Simulation summary

r2SCAN on HSE06 geometries predicts that Mn on Ga's site in InGaZnO4 [P2/m] (Ga and Zn ordered in rows, charge +2, spin 1, about Cs symmetry, nucleus: Zn with 4 O at 1.95 to 2.12 Å, 3.38 Å from the atom with the most spin, mean of 2 alike) (remark: the isotropic part lacks core polarization) has an a_iso(⁶⁷Zn) of 2.60 MHz and an axial component (A∥ − A_iso)/2 of the ⁶⁷Zn hyperfine tensor of -0.26 MHz.